Q: What does HSE06 ΔSCF on r2SCAN geometries give for an In atom (neighbours O at 2.07, 2.15, 2.19, 2.29 and 2.42 Å; H at 1.91 Å; nearest metal In at 3.22 Å; 1.91 Å from the defect) at an O vacancy holding one H (charge -1; as H on metal; the missing O was bonded to 3 In; nearest metals In at 1.8 Å, In at 2.1 Å, In at 2.4 Å, In at 3.4 Å and In at 3.6 Å) in amorphous In-Zn oxide (In:Zn = 5:1) (remark: not checked against measurements; a learned potential made the glass; it may ionize in a larger cell; metals trap two of the electrons, and in HSE06 such forms are almost never as stable as charge +1; without the cell's charged background, about 0.2 eV higher per unit of positive charge)?
A: The In 3d core-level binding energy shift relative to the In average in the defect-free film is 0.11 eV.

Task: estimate the r2SCAN result for an Os_Ti center in Al₃Ti (I4/mmm, #139).
Answer: net Bader charge of osmium -3.84 e, magnetic moment on the Os atom 0 μ_B, V_rel -8.2 Å^3 and nearest Os–Al separation 2.67 Å

Task: estimate the harmonic transition-state theory on rev-vdW-DF2 result for W(CO)₅* dissociation into W(CO)₄* and CO* on W(110) (remark: this method missed its lab check on barriers; a ligand is bound by another atom than usual; the barrier may be too low, as DFT didn't follow the whole path).
Answer: log10 of the reverse rate coefficient in s⁻¹ per surface site at 300 °C, for unit coverages of the reacting species 7.5

Q: What does rev-vdW-DF2 give for the band of the antisymmetric Si-C stretch of CH3 bonded to Mo and Si (one mode per cell) at the reacting site before the step Cl* + SiMe3* → SiMe3Cl (earlier: SiMe3Cl dissociates at its bond to Cl) on adsorbate-free Mo(110) (1.1 nm² per periodic cell) (remark: such values missed their lab check in r2SCAN+rVV10)?
A: The harmonic frequency is 628 cm⁻¹.

Q: What does RPBE//rev-vdW-DF2 give for the Si₂H₆* → SiH₃SiH₂* + H* reaction on tmm-precovered (2.1 tmm/nm²) RuSi(110) of CsCl type with Ru/Si termination (0.97 nm² cell, tmm: trimethylenemethane) (remark: an adsorbate has partly split; it may split as it lands)?
A: The reaction barrier measured from the adsorbed reactant is 0.55 eV.

Q: What does LAK ΔSCF on r2SCAN geometries give for an O atom (of a hydroxyl; neighbours Zn at 1.94 Å (which has 4 O), In at 2.13 Å (3 O); H at 0.979 Å; 0.98 Å from the defect) at interstitial H (charge -1; as a hydroxyl; nearest metals Zn at 2.6 Å, In at 2.7 Å, Ga at 2.8 Å, Zn at 2.8 Å and In at 2.8 Å) in amorphous In-Ga-Zn-O (In:Ga:Zn = 5:1:6) (remark: a learned potential made the glass; it may ionize in a larger cell; metals trap two of the electrons, and in HSE06 such forms are almost never as stable as charge +1; without the cell's charged background, about 0.2 eV higher per unit of positive charge)?
A: The O 1s core-level binding energy shift relative to the O average in the defect-free film is 0.88 eV.

Q: What does LAK on r2SCAN geometries give for an O atom (bonded to 4 In; 3.58 Å from the defect) at interstitial H (charge -1; as a hydroxyl; nearest metals In at 2.5 Å, In at 2.6 Å, Ga at 2.6 Å, In at 2.6 Å and In at 2.8 Å) in amorphous In-Ga-Zn oxide (In:Ga:Zn = 3:2:1) (remark: such values missed their lab check; a learned potential made the glass; it may ionize in a larger cell; metals trap two of the electrons, and in HSE06 such forms are almost never as stable as charge +1)?
A: The ¹⁷O NMR quadrupolar coupling parameter C_Q is -2.61 MHz.

Q: What does RPBE//rev-vdW-DF2 give for O₂* splitting into 2 O* on Ru(0001) precovered with 1.3 hfac per nm² (1.59 nm² cell, hfac: hexafluoroacetylacetonate) (remark: not checked against measurements; an adsorbed state may be short-lived; it may split as it lands)?
A: The reaction energy with each species adsorbed separately is -3.88 eV.

Task: estimate the LAK on r2SCAN geometries result for an O atom (bonded to 3 In at 2.11 to 2.15 Å) in amorphous In-Ga oxide (In:Ga = 2:1) (defect-free, quenched sample 7) (remark: such values missed their lab check; a learned potential made the glass).
Answer: ¹⁷O NMR quadrupolar coupling parameter C_Q 4.53 MHz

Task: estimate the DD-PBE0 on HSE06 geometries result for an Ir_Al center in sapphire (Al₂O₃) (charge +1, spin 1/2, about C3 symmetry, nucleus: O with 3 Al at 1.85 to 2.01 Å and 1 Ir at 1.97 Å, 1.97 Å from the atom with the most spin, mean of 3 alike).
Answer: isotropic ¹⁷O hyperfine constant A_iso -5.94 MHz, ¹⁷O anisotropic hfi parameter (A∥ − a)/2 -9.05 MHz, ¹⁷O quadrupolar coupling constant C_Q -4.98 MHz and net spin within the atom's Voronoi cell 0.048 electrons

Task: estimate the ωB97M-V/SMD//B3LYP-D4 result for the SiF₃-NHSiH₃ + H₃PO₄ reaction in water (Si–N bond breaking, silicon nitride cluster model) (explicit solvation by 4 further H2O, 1 mol dm⁻³ etchant, by an associative mechanism) (remark: this method missed its lab check).
Answer: free energy of the Si–O bond-forming transition state TS1 relative to the isolated reactants at 25 °C 21.5 kJ mol⁻¹, Gibbs free energy at 25 °C of adduct intermediate Int1 referenced to the infinitely separated reactants -1.5 kJ mol⁻¹, ΔG‡(TS2, H transfer) measured from the separated reactants at 25 °C 20.1 kJ mol⁻¹, relative Gibbs energy of the adduct INT2 (25 °C, separated reactants as zero) -8.5 kJ mol⁻¹, free energy of the Si–O bond-forming transition state TS3 relative to the isolated reactants at 25 °C 8.3 kJ mol⁻¹ and G_rel of the 3rd intermediate (adduct, T = 25 °C, zero at isolated reactants) -39.7 kJ mol⁻¹

Q: What does HSE06-D3(BJ)//r2SCAN+rVV10 give for the ligand transfer F* + SiCl4 → Cl* + SiFCl3, which hands Cl to the added Ga atom (originally bonded to 6 F) on GaF₃(01-12) + 1 GaF₃ unit (2.01 nm² slab cell) (remark: not checked against measurements; includes a rearrangement after desorption; the product has a lower form)?
A: The E_des of the gaseous product is -0.31 eV.

Q: What does DD-r2SCAN give for the Fᵢ–S_Si pair in diamond cubic Si (Fd-3m, #227) (M_tot = 0 μ_B at q = +1, M_tot = 1 μ_B at q = 0) (remark: it has rearranged away from the named sites; such barriers missed their lab check, and real ones can be far lower)?
A: The electron capture barrier from Marcus theory (initial charge state +1) is 0.15 eV.

Q: What does r2SCAN give for an O atom (bonded to 2 In and 1 Ga; 2.77 Å from the defect) at an O vacancy holding one H (charge +1; as H on metal; the missing O was bonded to 1 In and 2 Ga; nearest metals Ga at 1.6 Å, In at 2.1 Å, Ga at 2.1 Å, In at 3.5 Å and Ga at 3.7 Å) in amorphous ternary oxide containing indium and gallium in a mole ratio of 1 to 1 (remark: not checked against measurements; a learned potential made the glass; without the cell's charged background, about 0.2 eV higher per unit of positive charge; with the core hole its sign may differ)?
A: The initial-state O 1s core-level binding energy shift relative to the O average in the defect-free film is -0.33 eV and the defect-induced initial-state shift in the O 1s binding energy of the same atom is 0.15 eV.

Q: What does r2SCAN + T-matrix and Boltzmann transport give for Ge on Zn's site in zinc-blende ZnSe (F-43m) (charge +2, no free-carrier scattering, 1e20 defects/cm³) (remark: this method missed its lab check on dopants that give free carriers; the defect's scattering is probably a little low; the change in the bonds probably reaches beyond the atoms calculated)?
A: The phonon thermal conductivity degradation (T = 300 K) is 20 % and the increase in thermal resistivity at 300 K is 13 m K/kW.

Task: estimate the PBEsol ΔSCF on r2SCAN geometries result for the P_Se–Nb_W pair in 2H-WSe₂ (2H polytype, at the measured lattice, charge 0, atom: Nb with 1 P at 2.43 Å and 5 Se at 2.56 to 2.59 Å, part of the defect) (remark: such values missed their lab check, which had only other elements).
Answer: Nb 3d binding energy minus that of niobium substituting for tungsten in charge state -1 0.17 eV